DFT results

RPBE gives the (410) facet of orthorhombic Pt2Ge3 [Pnma] (remark: on (410), next to Ge) a RPBE energy barrier for O2 dissociation from the molecularly adsorbed state of 0.06 eV.
RPBE gives the (111) facet of AuCu3-type YPd3 (remark: on (111), next to Pd and Y) a RPBE energy barrier for O2 dissociation from the molecularly adsorbed state of 0.289 eV and a RPBE energy of O2 fragments coadsorbed on neighboring sites of -3.18 eV.
RPBE gives the (001) facet of tetragonal BaPd2Zn2 [I4/mmm] (remark: on (001), next to Ba and Pd) a RPBE energy barrier for O2 dissociation from the molecularly adsorbed state of 0.225 eV, an O2 dissociation TS energy (RPBE) of -2.93 eV and a RPBE energy of O2 fragments coadsorbed on neighboring sites of -5.47 eV.
RPBE gives the (010) facet of monoclinic Ag3CdIn [P21/m] (remark: on (010), next to Ag, Cd and In) a RPBE energy barrier for O2 dissociation from the molecularly adsorbed state of 0.30 eV, an O2 dissociation TS energy (RPBE) of -0.04 eV and a RPBE energy of O2 fragments coadsorbed on neighboring sites of -2.02 eV.
RPBE predicts that the (011) facet of orthorhombic NdAg6Zn6 [Immm] (remark: on the Ag side of (011), next to Ag, Nd and Zn) has a RPBE energy barrier for O2 dissociation from the molecularly adsorbed state of 0.01 eV and a RPBE energy of O2 fragments coadsorbed on neighboring sites of -3.63 eV.
RPBE predicts that the (510) facet of monoclinic Mn3Pd7 [C2/m] (remark: on (510), next to Mn and Pd) has a RPBE energy barrier for O2 dissociation from the molecularly adsorbed state of 0.714 eV and a RPBE energy of O2 fragments coadsorbed on neighboring sites of -2.99 eV.
RPBE predicts that the (112) facet of monoclinic Pd4Au3Al [C2/m] (remark: on (112), next to Al and Pd) has a RPBE energy barrier for O2 dissociation from the molecularly adsorbed state of 0.063 eV and a RPBE energy of O2 fragments coadsorbed on neighboring sites of -2.68 eV.
RPBE gives the (101) facet of orthorhombic CaPtGe [Pnma] (remark: on (101), next to Ca and Ge) a RPBE energy barrier for O2 dissociation from the molecularly adsorbed state of 0.03 eV and a RPBE energy of O2 fragments coadsorbed on neighboring sites of -5.30 eV.
RPBE gives the (10-10) facet of hexagonal Pd7B3 [P63mc] (remark: on (10−10), next to B and Pd) a RPBE energy barrier for O2 dissociation from the molecularly adsorbed state of 0.017 eV and a RPBE energy of O2 fragments coadsorbed on neighboring sites of -3.20 eV.
RPBE predicts that the (111) facet of cubic LiPdPt6 [Fm-3m] (remark: on the LiPt3 side of (111), next to Li and Pt) has a RPBE energy barrier for O2 dissociation from the molecularly adsorbed state of 0.27 eV, an O2 dissociation TS energy (RPBE) of -0.60 eV and a RPBE energy of O2 fragments coadsorbed on neighboring sites of -1.94 eV.
RPBE gives the (116) surface of Ca2Pt7InAs3 [I-4m2] (remark: on (116), next to Ca and Pt) a RPBE energy barrier for O2 dissociation from the molecularly adsorbed state of 0.431 eV and a RPBE energy of O2 fragments coadsorbed on neighboring sites of -2.29 eV.